Compound; System; Functional; Remark; E_ads for reactive adsorption from the gas phase (negative if exothermic) [eV]
SF6 adsorbed on bare In0.5Ga0.5As(110); coverage 0.69 per nm², reacted: split into SF3 (unbound), F (on In), F (on As) and F (on Ga), 3 S-F bonds opened; rev-vdW-DF2//r²SCAN+rVV10; "the same calculation in r2SCAN+rVV10 missed its lab check; the alloy is an ordered stand-in; other products may be lower"; -2.60